Calculated properties

Task: estimate the optB86b-vdW result for ZnPb3STe3 [R3m, rhombohedral] (remark: doubtful: it includes the strain energy of another functional's geometry).
Answer: ΔEf -0.39 eV/atom

Q: What does vdW-DF3-opt2 give for Mo2TaTi [F-43m, cubic]?
A: The V/N is 16.1 Å3/atom.

Q: What does DFT-HSE06 give for ordered Mn2RuAl1.5Ga1.5 [I4/mmm, tetragonal] (remark: doubtful: it relaxed to a cell whose proportions differ from the given one's by over 8%)?
A: The ΔEf is -0.32 eV/atom.

Q: What does DFT-HSE06 give for Ti4SiCN2 [Pmm2] (on the lattice of Mo4SiCN2)?
A: The DOS near EF (about ±0.2 eV) is 0.353 states/eV per atom.

Task: estimate the r2SCAN+rVV10 result for PbSi7C2Ge6 [Imm2, orthorhombic] (+1.6% uniaxial deformation along [001], cell otherwise fixed).
Answer: DOS near EF (about ±0.4 eV) 0.194 states/eV per atom

Task: estimate the DFT-PBEsol result for Ag2Cu2Al5In3 [Fmm2].
Answer: V/N 18.8 Å3/atom

Q: What does PET-OMat-S (machine-learned potential) give for Au2InAlS2Se2 [C2]?
A: The compression modulus is 27 GPa.

Q: What does EAM (force field) give for TiMo2Co [Imm2]?
A: The V/N is 15.3 Å3/atom.